LDA predicts that a Zr-for-Ta substitution in YTaC₂ (R-3m) (1 in 7) has a mean density of states in a window of roughly ±0.4 eV centred on EF of 0.203 states/eV per atom.
GGA-PBEsol predicts that a N-for-O substitution (next to 1 Cr and 2 Mn) in CrMnO₄ (Cmmm) (1 in 16) has a mean density of states in a window of roughly ±0.4 eV centred on EF of 0.405 states/eV per atom, a spin polarization around the Fermi energy of -63.65 %, a net spin magnetic moment per cell of 2.957 Bohr magnetons and a largest on-site spin moment of 2.089 Bohr magnetons.